Calculated properties

compound  space group  functional  reciprocal of the direction-averaged inverse hole effective mass [m0]
Zn4CaTe5  I-4m2  r2SCAN  0.629
InSiCN  P3m1  TM  0.534